{"formula": "InGaZnO4 (IGZO)", "sg": "P2/m", "case": "Li_Zn-N_O associate, Ga and Zn ordered in rows, charge +3, spin 1/2, on the O site with 2 Ga and 2 Zn at a mean 1.99 Å, about C1 symmetry, nucleus: O with 1 N at 1.38 Å and 2 Ga at 2.00 to 2.11 Å, 1.38 Å from the atom with the most spin", "xc": "r2SCAN on HSE06 geometries", "oxygen-17 quadrupole coupling constant (QCC) [MHz]": -11.8, "N↑ − N↓ in the atom's Voronoi cell [electrons]": 0.107}
{"formula": "dried amorphous SiO2, with strained, exposed Si and 1.4 free OH per nm²", "case": "full inhibitor layer of aniline (bound by aniline → C6H6N* + H*, opening a bond of the surface), 1.45 nm² cell, 1.4 molecules per nm²", "xc": "rev-vdW-DF2//r2SCAN+rVV10", "remark": "r2SCAN+rVV10 missed its lab check on layers' densities and losses; one more molecule would fit; one patch of a glass that a learned potential made; sensitive to the site; the slab has a lower form", "average ΔE of reaction per molecule [eV]": -1.93}